Within HSE06, the (101) surface of Ta4FePt in P4/mcc (5.9 Å film) is found to have an E_vac − E_F of 4.26 eV.

the Y₃C(010) surface in Immm (7.4 Å film) was studied in HSE12s, where its E_vac − E_F equals 2.60 eV.